| Compound | Symmetry | Functional | Result |
|---|---|---|---|
| C₄₀H₂₆Br₂ | C2, monoclinic | r²SCAN+rVV10 | bromine electric field gradient (Vzz) 73.6 ×10²¹ V/m²; Br quadrupolar asymmetry parameter ηQ 0.09; absolute value of eQV_zz/h at the bromine nucleus 549 MHz; frequency of the uppermost Br NQR line 275 MHz |
| BaLa7Mg5Nb3O24 | Cm | DFT-r2SCAN | average electron effective mass 3.10 mₑ |
| Np₂Cs₃OCl₁₀ | C2/m, monoclinic | r²SCAN+U | saturation magnetization 0.10 T |
| V₂CSb | P6₃/mmc, hexagonal | DFT-r2SCAN | vanadium 3d occupation number per atom 3.9; mean energy of the filled vanadium 3d states measured from the Fermi level -2.57 eV; carbon 2p occupation number per atom 3.4; mean energy of the filled carbon 2p states measured from the Fermi level -4.40 eV; antimony 5s occupation number per atom 1.6; mean energy of the filled antimony 5s states measured from the Fermi level -10.19 eV |